Mg3Zn2Cd3Se8 in Pm by GGA-PBEsol -> hole mass (harmonic mean over directions) 0.310 m_e
K2Sn2O3 in I213, +1.6% biaxial strain in the (111) plane, other dimensions held by GGA-PBEsol -> hole mass (harmonic mean over directions) 0.223 m_e, energy relative to the unstrained cell 1.558 meV/atom, mean in-plane stress, positive in tension 0.944 GPa
Pb2TiSnO6 in #123 by GGA-PBE -> hole mass (harmonic mean over directions) 0.477 m_e
SnSSe in P3m1 by PBE+D3(BJ) (remark: doubtful) -> hole mass (harmonic mean over directions) 0.669 m_e
ordered Hf0.5Zr0.25Ti0.25O2 in #21, +4.5% biaxial (001) strain at constant perpendicular cell length by rev-vdW-DF2 (remark: doubtful) -> hole mass (harmonic mean over directions) 1.953 m_e
LuScSi2O7 in #5, under 8 GPa pressure by GGA-PBEsol -> hole mass (harmonic mean over directions) 2.745 m_e
Na2SrSiS4 in #113 by GGA-PBEsol (remark: doubtful) -> hole mass (harmonic mean over directions) 4.744 m_e
mercury gallium sulfide (HgGa2S4) in #40 by GGA-PBEsol -> hole mass (harmonic mean over directions) 0.397 m_e, energy relative to the I-4 order 49.31 meV/atom
CdGa2GeN4 in #82 by WC -> hole mass (harmonic mean over directions) 0.302 m_e
ordered Ge1.5Si1.5N4 in #6, +1.5% (100) biaxial strain by GGA-PBEsol -> hole mass (harmonic mean over directions) 1.146 m_e, energy relative to the unstrained cell 6.058 meV/atom, mean in-plane stress, positive in tension 5.655 GPa
ordered Hf0.25Ti0.75O2 in #71, +3.6% (001) biaxial strain by GGA-PBE -> hole mass (harmonic mean over directions) 2.410 m_e, energy relative to the unstrained cell 46.11 meV/atom, mean in-plane stress, positive in tension 17.30 GPa
Sc2InGa2N5 in R-3m by GGA-PBEsol -> hole mass (harmonic mean over directions) 0.685 m_e
Al4Ga3As7 in #160, applied [1-100]–[0001] shear of +0.75% by GGA-PBE -> hole mass (harmonic mean over directions) 0.149 m_e, energy relative to the unstrained cell 0.148 meV/atom, shear stress 0.269 GPa
ordered W0.5Mo0.5SeTe in #156, -0.5% (0001) biaxial strain by r²SCAN+rVV10 -> hole mass (harmonic mean over directions) 1.004 m_e
wurtzite gallium monoarsenide in #186, under 0.5 GPa pressure by GGA-PBE (remark: doubtful: the gap is so narrow that the bands may be inverted) -> hole mass (harmonic mean over directions) 0.045 m_e [expt.: GaAs (zinc blende, F-43m) at ambient pressure: hole mass = 0.5 m_e]
β-GaAlO3 in #12 by GLLB-SC -> hole mass (harmonic mean over directions) 5.125 m_e
ordered ScTa0.5Nb0.5O4 in #3, +2.4% uniaxial deformation along [100], cell otherwise fixed by GGA-PBEsol (remark: doubtful) -> hole mass (harmonic mean over directions) 2.304 m_e
ordered HfSn0.5Si0.25Ge0.25O4 in #47 by BLYP -> hole mass (harmonic mean over directions) 1.774 m_e
GaSe, sheet, +0.5% uniaxial strain along a shortest lattice vector by GLLB-SC (remark: doubtful) -> hole mass (harmonic mean over directions) 2.715 m_e
α-gallium sesquioxide in #167, [11-20] axis strained uniaxially by +1.2% by GGA-PBEsol (remark: doubtful) -> hole mass (harmonic mean over directions) 1.365 m_e
ordered Ta0.5Nb0.5N in #5, -3.6% uniaxial deformation along [100], cell otherwise fixed by revTPSS -> hole mass (harmonic mean over directions) 0.761 m_e, energy relative to the unstrained cell 34.24 meV/atom, uniaxial stress, positive in tension -28.82 GPa
ordered GaP0.6As0.4 in #160 by PBEsol+D3(BJ) -> hole mass (harmonic mean over directions) 0.165 m_e
ordered Hf0.25Zr0.75O2 in #47 by WC (remark: doubtful) -> hole mass (harmonic mean over directions) 0.696 m_e
cadmium dichloride (CdCl2), nanosheet by GGA-PBEsol (remark: doubtful) -> hole mass (harmonic mean over directions) 1.207 m_e